Computed values

HSE06-D3(BJ)//r2SCAN+rVV10 gives the reaction O-H* + O-ZnCl* → (O)2Zn* + HCl (later ligand exchange; following O-H* + ZnCl2 → O-ZnCl* + HCl; the grafted Zn is bonded to one O and one OH of the surface) on a-SiO2 with 4.1 OH/nm² (1.45 nm² surface cell) (remark: r2SCAN+rVV10 missed its lab check on barriers; a lower path may exist; may be largely strain; one patch of a glass that a learned potential made; the saddle may be that of another motion) an activation barrier of 1.67 eV, a reverse barrier (from the adsorbed products) of 0.18 eV and an overall barrier (largest rise from any state to a later one, desorption included) of 2.02 eV.

RPBE//r2SCAN+rVV10 gives the etch step (*Ge)(*GeH)2GeH + NH3(g) → (*GeH)2GeH(NH2) + *GeH (NH3 breaking the Ge-Ge back bond) on Ge(110), with one H on each top Ge atom (1.36 nm² cell) (remark: r2SCAN+rVV10 missed its lab check on barriers) an activation barrier (from the adsorbed state) of 1.48 eV, a transition-state energy (relative to the separated reactants) of 1.54 eV, a reverse barrier of 0.41 eV and an overall barrier (largest rise from any state to a later one) of 1.54 eV.